{"compound": "Al2MgTe2O10", "space_group": "P42/mnm", "method": "r2SCAN", "atomic volume [Å³/atom]": 10.1}
{"compound": "a-Al2O3–AgIn interface", "method": "r2SCAN", "remark": "a learned potential made the glass; this method failed a lab check: effective work function on HfO₂", "effective work function [eV]": 3.92}
{"compound": "Im-3m W(110)/P21/m Pt6Si5(001) stack", "method": "r2SCAN+rVV10", "interfacial work of separation [J/m²]": 4.63, "shortest nearest-neighbour distance across the interface [angstrom]": 2.39, "contact potential difference V_CPD [eV]": -0.176}
{"compound": "YSi on BeTe(110)", "method": "r2SCAN", "interfacial energy per unit area (γ_int) [J/m²]": -0.919}
{"compound": "P-62m TaN(10-10)/P-4m2 Ga2AsP(112) [zincblende (110)] interface, fit 4", "method": "r2SCAN+rVV10 with HSE06 band edges", "remark": "this method failed a lab check: a barrier's change between two metals on one substrate", "n-type Schottky barrier [eV]": 0.977, "p-type Schottky barrier [eV]": 0.783}
{"compound": "Immm V3B4(001)/C2/m Ga2O3(100) stack", "method": "r2SCAN+rVV10", "shortest nearest-neighbour distance across the interface [angstrom]": 2.05, "interface dipole [eV]": 0.352}
{"compound": "Fm-3m SrCl2(110) on I-42d AgAlTe2(101)", "method": "r2SCAN+rVV10 with HSE06 band edges", "valence band offset (SrCl2 relative to AgAlTe2) [eV]": -3.19, "conduction band offset (SrCl2 relative to AgAlTe2) [eV]": 1.50}
{"compound": "Im-3m Cr(100) on Fd-3m MgAl2O4(100), fit 2", "method": "r2SCAN+rVV10 with HSE06 band edges", "remark": "this method failed a lab check: a barrier's change between two metals on one substrate", "n-type Schottky barrier [eV]": 3.06, "p-type Schottky barrier [eV]": 4.21}